DFT results

## MgSn2O5 (space group #63)
HSE06 hybrid DFT results
calculated band gap: 3.59 eV

## Cs2Te2 (space group #55)
G0W0 with spin-orbit coupling results
calculated band gap: 2.49 eV

## Y5Ni10Cu2 (space group #44)
DFT (PBEsol) results
calculated band gap: 0.00 eV

## Be2B2O5 (space group #36)
HSE06 hybrid DFT results
calculated band gap: 9.56 eV

## InHf3S6 (space group #148)
r²SCAN+rVV10 results
calculated band gap: 0.00 eV

## Sc3RuC4 (space group Immm)
r2SCAN meta-GGA results
calculated band gap: 0.00 eV

## NaBiO3 (space group #2)
r²SCAN+rVV10 results
calculated band gap: 1.69 eV
measured: NaBiO3 (R-3): band gap 2.6 eV

## Li3Ag4CuCd4In8S20 (space group #82)
DD-r²SCANH with spin-orbit coupling results
calculated band gap: 1.17 eV

## Ti5S4 (space group #87)
r2SCAN meta-GGA results
calculated band gap: 0.00 eV

## Zr3Pd4Ge2Si2 (space group #71)
r2SCAN meta-GGA results
calculated band gap: 0.00 eV

## Li6TlSn8Br24 (space group #5)
HSEsol results
calculated band gap: 1.79 eV

## Y7H2O7F5 (space group #146)
HSE06 hybrid DFT results
calculated band gap: 5.41 eV

## Zr3Re5Os (space group #148)
r2SCAN meta-GGA results
calculated band gap: 0.00 eV

## NaCdInI2Br2 (space group Pnma)
HSE06 hybrid DFT results
calculated band gap: 2.92 eV

## GdIn17Ga18As36 (space group #115)
HSE06 hybrid DFT results
calculated band gap: 0.78 eV

## monazite-type LaAsO4 (space group P21/c)
HSE06 hybrid DFT results
calculated band gap: 6.41 eV

## MgIrB (space group #180)
HSE06 hybrid DFT results
calculated band gap: 0.00 eV

## TlCrGeSeS3 (space group #2)
r2SCAN meta-GGA results
calculated band gap: 1.13 eV

## HgSb2O6 (space group #162)
HSE06 hybrid DFT results
calculated band gap: 2.15 eV

## In5RhTe3O18 (space group #5)
G0W0 with spin-orbit coupling results
calculated band gap: 2.11 eV

## AcAg16Ga8Al7Se32 (space group #81)
HSEsol results
calculated band gap: 1.73 eV

## TlMg3In5Te12 (space group #82)
r²SCAN+rVV10 results
calculated band gap: 0.97 eV

## Rb2TiSi3O9 (space group P63/m)
DD-RSH-CAM with spin-orbit coupling results
calculated band gap: 7.70 eV

## K2MgB4N4H20 (space group #88)
HSE06 hybrid DFT results
calculated band gap: 6.33 eV